Calculated properties

We ran HSE on a baddeleyite-type scandium oxyfluoride(010) slab (7.7 Å film) and found that its ionization energy is 4.72 eV.